Simulation summary

compound	symmetry	functional	cell volume per atom [Å³/atom]
TlAlO3	Pnma	r²SCAN+rVV10	10.2
Ta10Ge6Si	P-31m	r²SCAN	16.3